Simulation summary

Calculations on a Zn atom (neighbours O at 1.96, 1.98 and 2.03 Å; nearest metal Ga at 2.77 Å; 1.81 Å from the defect) at an O vacancy (charge +1; the missing O was bonded to 1 Ga and 2 Zn; nearest metals Ga at 1.5 Å, Zn at 1.8 Å, Zn at 2.1 Å, Zn at 3.4 Å and Ga at 3.6 Å) in a-InGaZnO4 at a low density of 5.24 g/cm³ with HSE06 on r2SCAN geometries (remark: not checked against measurements; a learned potential made the glass; the isotropic part lacks core polarization; this form is never the stable one in HSE06) yield a contact hyperfine coupling to the Zn-67 nucleus of 335 MHz, a smallest-magnitude principal value of the ⁶⁷Zn hyperfine tensor of 325 MHz, a ⁶⁷Zn hyperfine principal value (intermediate in magnitude) of 326 MHz and a principal ⁶⁷Zn hyperfine coupling constant of largest magnitude of 356 MHz.